Q: What does r²SCAN give for a (010) film of CdGeN2 (about 14 Å thick (on the ordered crystal's own axes), with Mg for the outermost Cd)?
A: The ionization potential is 5.71 eV.

Q: What does r²SCAN give for the LaCsTe₂(112̄0) surface (R3m, #160) (11.7 Å thin film)?
A: The ionization potential is 4.24 eV.

Q: What does r²SCAN give for a slab model of the (112̄0) surface of BiTlNaRb (thickness ≈ 11 Å, indices referred to the ordered cell, Li substituted for the outermost Na)?
A: The ionization potential is 3.15 eV.

Q: What does HSE give for the (010) surface of Sc5AlN6 (Cmmm) (13.2 Å film)?
A: The ionization potential is 3.84 eV.